{"formula": "Sr2CrTiO6", "sg": "C2/m, monoclinic", "xc": "r2SCAN+U", "E_f [eV/atom]": -3.05}
{"formula": "Hf2PtZn", "sg": "Amm2, orthorhombic", "xc": "r2SCAN", "elastic constant C11 [GPa]": 245, "elastic constant C12 [GPa]": 139, "elastic constant C13 [GPa]": 109, "elastic constant C22 [GPa]": 176, "elastic constant C23 [GPa]": 105, "elastic constant C33 [GPa]": 284}
{"formula": "PtAsP", "sg": "P2_13, cubic", "xc": "r2SCAN", "number of electrons in occupied 5d states per Pt atom": 8.6, "occupied Pt 5d band center relative to the valence band maximum [eV]": -4.42, "number of electrons in occupied 4s states per As atom": 1.7, "occupied As 4s band center relative to the valence band maximum [eV]": -11.21, "number of electrons in occupied 4p states per As atom": 3.4, "occupied As 4p band center relative to the valence band maximum [eV]": -3.87}
{"formula": "CsLaGeI6", "sg": "P312, trigonal", "xc": "r2SCAN+rVV10 shifted to the HSE06 gap", "long-wavelength refractive index": 2.07, "high-frequency relative permittivity": 4.27, "589 nm refractive index": 2.18, "Δn(λ → ∞)": 0.044, "birefringence (λ = 589 nm)": 0.070, "reciprocal dispersive power": 12}
{"formula": "La5AuGa4", "sg": "P4/mmm, tetragonal", "xc": "r2SCAN", "optical reflectivity R at 450 nm [%]": 61, "optical reflectivity R at 550 nm [%]": 62, "optical reflectivity R at 633 nm [%]": 61, "optical reflectivity R at 650 nm [%]": 62}
{"formula": "Ni3Cu4Zn", "sg": "C2/m, monoclinic", "xc": "r2SCAN", "modulus of rigidity [GPa]": 67.4, "modulus of elasticity in tension [GPa]": 180, "transverse contraction ratio": 0.33, "mass per unit volume [g/cm^3]": 9.20, "bulk modulus under hydrostatic loading [GPa]": 179, "universal anisotropy": 1.7}
{"formula": "HfZr5Ti2", "sg": "Immm, orthorhombic", "xc": "r2SCAN", "energy width ΔE of the hyperbolic window [eV]": 0.00, "⟨ε2^inter⟩ (800–2500 nm)": 52}
{"formula": "RhAsS", "sg": "Pca2_1, orthorhombic", "xc": "r2SCAN shifted to the HSE06 gap", "calculated optical absorption onset relative to Eg [eV]": 0.45, "E_onset (direct absorption, α = 10/μm) [eV]": 2.50, "α at 589 nm (direct transitions only) [per μm]": 0.00, "limiting efficiency of a 0.5-micrometre-thick solar cell based on the direct absorption spectrum [%]": 12.3}